amorphous InGaZnO4 (cooled at 3 K/ps), Zn atom (neighbours O at 1.91, 1.95 and 1.98 Å; nearest metal In at 2.95 Å; 2.08 Å from the defect) at an O vacancy (charge +1; the missing O was bonded to 1 Ga and 3 Zn; nearest metals Ga at 1.8 Å, Zn at 2.1 Å, Zn at 2.9 Å, Zn at 3.1 Å and Ga at 3.3 Å)
functional: LAK on r2SCAN geometries
remark: not checked against measurements; a learned potential made the glass; it may ionize in a larger cell; the isotropic part lacks core polarization; this form is never the stable one in HSE06
isotropic ⁶⁷Zn hyperfine coupling: 33.3 MHz
principal ⁶⁷Zn hyperfine value (smallest in size): 29.1 MHz
principal ⁶⁷Zn hyperfine value (middle in size): 32.1 MHz
principal ⁶⁷Zn hyperfine value (largest in size): 38.7 MHz

amorphous Ga-Zn oxide (Ga:Zn = 1:5), Zn atom (neighbours O at 1.93, 2.01, 2.14 and 2.18 Å; nearest metal Zn at 2.96 Å; 2.03 Å from the defect) at an O vacancy (charge +1; the missing O was bonded to 4 Zn; nearest metals Zn at 2.0 Å, Zn at 2.0 Å, Zn at 2.1 Å, Zn at 2.2 Å and Zn at 2.8 Å)
functional: DFT-r2SCAN
remark: not checked against measurements; a learned potential made the glass; it may ionize in a larger cell; the isotropic part lacks core polarization; this form is never the stable one in HSE06
isotropic ⁶⁷Zn hyperfine coupling: 18.7 MHz
principal ⁶⁷Zn hyperfine value (smallest in size): 16.3 MHz
principal ⁶⁷Zn hyperfine value (middle in size): 18.2 MHz
principal ⁶⁷Zn hyperfine value (largest in size): 21.7 MHz